| crystal | symmetry | functional | remark | mixing energy relative to TiNbSi4 and TiTaSi4 in the P21/m structure [meV per atom] |
|---|---|---|---|---|
| monoclinic ordered TiTa0.5Nb0.5Si4 | Pm, no. 6 | WC | doubtful: it includes the strain energy of another functional's geometry | -0.427 |